- reduced-density amorphous InGaZnO4 (ρ = 5.24 g cm⁻³), O atom (bonded to 1 In and 2 Ga; 2.96 Å from the defect) at interstitial H (charge -1; as a hydroxyl; nearest metals Zn at 2.5 Å, Ga at 2.7 Å, In at 2.9 Å, Ga at 3.3 Å and Ga at 3.6 Å): LAK on r2SCAN geometries (remark: such values missed their lab check; a learned potential made the glass; metals trap two of the electrons, and in HSE06 such forms are almost never as stable as charge +1; includes a lasting rearrangement of the glass) quadrupole coupling C_Q of ¹⁷O 5.37 MHz